DFT results

According to DFT (r2SCAN), Ba3Pd4Zn4 (I-43m) has a mean Bader basin volume (Ba) of 27.7 Å³, a mean Bader basin volume (Pd) of 23.4 Å³ and a mean Bader basin volume (Zn) of 20.1 Å³. According to DFT (r2SCAN), Cu2Pt3Zn (P-3m1) has a mean Bader basin volume (Pt) of 17.4 Å³, a mean Bader basin volume (Cu) of 9.9 Å³ and a mean Bader basin volume (Zn) of 9.6 Å³. At the DFT (r2SCAN) level, InNa2ScSe4 (P2/m) shows a mean Bader basin volume (Na) of 9.6 Å³, a mean Bader basin volume (Sc) of 10.9 Å³, a mean Bader basin volume (In) of 16.5 Å³ and a mean Bader basin volume (Se) of 35.5 Å³. At the DFT (r2SCAN) level, K2HF (R-3m) shows a mean Bader basin volume (K) of 21.6 Å³, a mean Bader basin volume (H) of 19.5 Å³ and a mean Bader basin volume (F) of 18.8 Å³. At the DFT (r2SCAN) level, MgNSc3 (Pm-3m) shows a mean Bader basin volume (Sc) of 16.6 Å³, a mean Bader basin volume (Mg) of 26.0 Å³ and a mean Bader basin volume (N) of 15.9 Å³. According to DFT (r2SCAN), CuSr2 (C2/m) has a mean Bader basin volume (Sr) of 34.8 Å³ and a mean Bader basin volume (Cu) of 43.5 Å³. At the DFT (r2SCAN) level, Ca8Cu2In (C2/m) shows a mean Bader basin volume (Ca) of 20.2 Å³, a mean Bader basin volume (Cu) of 58.4 Å³ and a mean Bader basin volume (In) of 72.4 Å³. At the r2SCAN+rVV10 level, USe2Br2 (C2/m) shows a mean Bader basin volume (U) of 19.6 Å³, a mean Bader basin volume (Se) of 32.0 Å³ and a mean Bader basin volume (Br) of 34.6 Å³. According to DFT (r2SCAN), La4O3Br4 (Pmm2) has a mean Bader basin volume (La) of 22.0 Å³, a mean Bader basin volume (O) of 13.2 Å³ and a mean Bader basin volume (Br) of 32.1 Å³. At the DFT (r2SCAN) level, Cu5GePd6 (Immm) shows a mean Bader basin volume (Pd) of 15.6 Å³, a mean Bader basin volume (Cu) of 11.0 Å³ and a mean Bader basin volume (Ge) of 12.2 Å³. According to DFT (r2SCAN), BiCa2In8 (P4/mmm) has a mean Bader basin volume (Ca) of 14.5 Å³, a mean Bader basin volume (In) of 29.7 Å³ and a mean Bader basin volume (Bi) of 37.8 Å³. At the DFT (r2SCAN) level, Ga5Y3 (Cmcm) shows a mean Bader basin volume (Y) of 16.6 Å³ and a mean Bader basin volume (Ga) of 23.8 Å³. According to r2SCAN+rVV10, C12H8N2NaO8P (P-1) has a mean Bader basin volume (Na) of 8.6 Å³, a mean Bader basin volume (C) of 10.0 Å³, a mean Bader basin volume (P) of 3.0 Å³, a mean Bader basin volume (O) of 16.4 Å³, a mean Bader basin volume (N) of 7.2 Å³ and a mean Bader basin volume (H) of 5.4 Å³. At the r2SCAN+rVV10 level, Ca2SnSe3 (Immm) shows a mean Bader basin volume (Ca) of 14.0 Å³, a mean Bader basin volume (Sn) of 23.3 Å³ and a mean Bader basin volume (Se) of 35.7 Å³. At the DFT (r2SCAN) level, Y8Ag2Ga (C2/m) shows a mean Bader basin volume (Y) of 22.7 Å³, a mean Bader basin volume (Ag) of 41.5 Å³ and a mean Bader basin volume (Ga) of 43.4 Å³. At the DFT (r2SCAN) level, CeRu4Sb12 (Im-3) shows a mean Bader basin volume (Ce) of 23.2 Å³, a mean Bader basin volume (Ru) of 19.3 Å³ and a mean Bader basin volume (Sb) of 25.4 Å³.